First-principles data

Compound  Space group  Case  Theory  Remark  Density of electronic states g(E) within roughly 0.2 eV on either side of the Fermi level [states/eV per atom]
PtPdTe₂Se₂  P2/m  -  r²SCAN  -  0.384
MgSnP2C2  Pmm2  -  r²SCAN  -  0.272
NbSeTe  P6̄m2  -  DFT-LDA  -  1.062
SnInAu₂Ni  P3m1  -  WC  -  0.429
V₃Ta₃C₂N  P3  -  GGA-PBEsol  -  0.435
BiCuTe₂  P4̄m2  -  PBE+D3(BJ)  -  0.078
CuPt-ordered In₂SbAs  -  +1.2% biaxial strain parallel to (0001)  GGA-PBE  doubtful  0.035
Zr₂HfN₃  P3̄m1  +2.25% strain along [0001], no Poisson relaxation  GGA-PBEsol  -  0.318
Pb2TiBiO6  Fm-3m  -  DFT-LDA  -  0.199
CuGaO2  P3m1  at 2 GPa  PBE+D3  doubtful: the average over energy may be far from the value at the Fermi level itself, and can even change the other way  0.408
HgBaAs  P6₃/mmc  -  GGA-PBEsol  -  0.575
SnVSe₄  P3̄m1  -  r2SCAN+rVV10  doubtful: the average over energy may be far from the value at the Fermi level itself, and can even change the other way  0.439